First-principles data

Formula & Symmetry & Method & Result \\
\hline
NaCl-type KH(100) covered by hexagonal InN(10$\bar{1}$0), lattice match 2 & - & r2SCAN+rVV10 & work per unit area to separate the interface into two free surfaces 1.08 J m⁻²; d$_{min}$ (film–substrate) 1.84 Å; interface dipole potential 3.37 eV \\
EuOsSi$_{2}$(10$\bar{1}$) surface & P2$_{1}$/m & r2SCAN meta-GGA & work function φ 2.84 eV \\
cubic Y$_{2}$Ti$_{2}$O$_{7}$(110) covered by monoclinic Cu$_{2}$SiS$_{3}$(010) & - & r2SCAN+rVV10 & work per unit area to separate the interface into two free surfaces 0.946 J m⁻²; d$_{min}$ (film–substrate) 1.64 Å; interface dipole potential 1.79 eV \\
cubic InP(110) covered by rhombohedral B$_{6}$P(10$\bar{1}$1) & - & r2SCAN+rVV10 & work per unit area to separate the interface into two free surfaces 2.28 J m⁻²; d$_{min}$ (film–substrate) 2.01 Å; interface dipole potential 1.03 eV \\